PBEsol+SOC predicts that As₃BN₄ (P4̄3m) has a near-Fermi-level density of states (DOS, window half-width ≈ 0.2 eV) of 0.543 states/eV per atom.

HSE06+D3 gives Mn₂F₃I (Cm) (remark: not the ground state) an atomic volume of 23 A^3/atom.

PET-MAD-S 1.6 (machine-learned potential) gives MoRh2Al (P4/mmm) an atomic volume of 14 A^3/atom.

PBEsol predicts that CsZn4BiAs2 (P4/mmm) (+1% uniaxial strain along [001]) has a near-Fermi-level density of states (DOS, window half-width ≈ 0.2 eV) of 0.169 states/eV per atom, a strain energy E_s of 0.359 meV/atom and an axial stress under uniaxial loading (tensile positive) of 0.371 GPa.

PBEsol gives anti-ThCr2Si2-type Gd₂BiO₂ ([001] axis strained uniaxially by +1%) a magnetization M of 2.8 Bohr magnetons per atom.

r2SCAN predicts that ordered Cs₀.₂₅K₀.₇₅H (I4/mmm) (pressure: 1.5 GPa) has an a-axis length of 5.723 Å, a c lattice constant of 11.31 Å, a ρ of 2.280 g/cm^3, an average nearest-neighbor distance of 2.759 Å, a minimum first-shell coordination distance d_min of Cs of 2.861 Å and a longest Cs bond length in the first coordination shell of 3.020 Å.

r2SCAN+D3(BJ) gives 1T-hafnium diselenide an atomic volume of 25 A^3/atom.

PET-OMAD-S (machine-learned potential) predicts that ordered Cd₀.₄Mg₀.₆S₀.₆Se₀.₄ (Imm2) (remark: without LO-TO splitting) has a highest Γ-point phonon frequency of 365 1/cm.

PBEsol gives ScZn2 (P-3m1) a min. optical phonon freq. at Γ (imag. as negative) of 85.93 1/cm.

SevenNet-l3i5 (machine-learned potential) gives Y4NbV3Si4 (I-42m) a polycrystalline shear modulus in the Voigt-Reuss-Hill approximation of 31.66 GPa, a Young's modulus (Voigt–Reuss–Hill average) of 84.38 GPa, an elastic modulus C11 of 156.7 GPa, an elastic modulus C12 of 34.50 GPa, an elastic modulus C13 of 61.11 GPa and an elastic modulus C33 of 130.1 GPa.

PET-OMAD-S (machine-learned potential) predicts that half-Heusler LiMgBi (F-43m) has a polycrystalline longitudinal sound velocity of 3.355 km/s, a speed of sound (shear waves, polycrystal) of 2.004 km/s and a Debye temperature from elastic wave velocities of 223.9 K.

PBEsol predicts that Hg₃SSeTe (Cm) has a computed band-gap energy of 0.0 eV.